- ordered Ba1.5Sr0.5LaTe3 [C2/m, no. 12]: r2SCAN+rVV10 C46 16.4 GPa
- CrV2Te4 [C2/m]: HSE06 calculated E_gap 0.0 eV
- cesium lead fluoride (Cs4Pb3F10) [I4/mmm, no. 139]: r2SCAN ab-plane hole mass 0.40 m₀
- Ba-La-Mg compound BaLa4Mg5 [P4/mmm, no. 123]: r2SCAN minimum La–Mg interatomic distance 3.44 Å, minimum Ba–Mg interatomic distance 3.77 Å